{"formula": "BePtSe3", "sg": "Cmcm", "case": "at 4 GPa", "xc": "revPBE", "density of states within about 0.2 eV of the Fermi energy [states/eV per atom]": 0.249}
{"formula": "rhombohedral Co3Rh", "sg": "#166", "xc": "vdW-DF-cx", "density of states within about 0.2 eV of the Fermi energy [states/eV per atom]": 1.395, "average vF [10⁵ m/s]": 2.764, "spin polarization around the Fermi energy [%]": -29.95, "maximum local spin moment [Bohr magnetons]": 1.644}
{"formula": "rhombohedral Cu4NaSb2", "sg": "#166", "xc": "r2SCAN meta-GGA", "density of states within about 0.2 eV of the Fermi energy [states/eV per atom]": 0.236}
{"formula": "tetra-auricupride (AuCu)", "case": "under biaxial strain of +2% in the (001) plane, other dimensions fixed", "xc": "DFT (PBE)", "density of states within about 0.2 eV of the Fermi energy [states/eV per atom]": 0.319, "average vF [10⁵ m/s]": 11.27}